Computed values

Cu2O (Pn-3m), Cr substituting for Cu, 1 in 16
functional: r2SCAN+rVV10
remark: doubtful: it includes the strain energy of another functional's geometry
substitution energy: -0.4 eV

WMo$_{10}$ (C2/m), (100) facet, film thickness 9.5 Å
functional: PBEsol
density of states within about 0.2 eV of the Fermi level: 0.827 states/eV per atom

UPS (P4/nmm), neutral point defect O$_{\mathrm{i}}$, 24-atom host supercell, chemical potentials taken from the elemental phases
functional: LDA
remark: doubtful: it includes the strain energy of another functional's geometry
formation energy: -2.0 eV

Ti$_{8}$AgAuGa$_{6}$ (I4/mmm)
functional: r²SCAN
volume: 16 Å³/atom

Ba$_{2}$SrSeO$_{6}$ (Fm$\bar{3}$m)
functional: DD-RSH-CAM
calculated widest gap near the Fermi level: 6.332 eV
calculated gap between filled and empty levels: 6.332 eV

Co$_{6}$CuAu$_{11}$In$_{12}$ (P31m)
functional: HISS
density of states within about 0.4 eV of the Fermi level: 0.216 states/eV per atom
largest spin moment on one atom: 1.994 μB

WPtCu (P4/nmm), (100) facet, film thickness 5.5 Å
functional: r²SCAN
density of states within about 0.2 eV of the Fermi level: 0.586 states/eV per atom

V$_{5}$Pd (C2/m), (010) facet, film thickness 9.1 Å
functional: r²SCAN
surface energy: 2.8 J/m2